Computed values

r2SCAN+U predicts that CsFeAlF6 (Pnma) has an average Bader volume of Cs of 35.0 Å^3, an average Bader volume of Fe of 9.6 Å^3, an average Bader volume of Al of 3.0 Å^3 and an average Bader volume of F of 14.0 Å^3.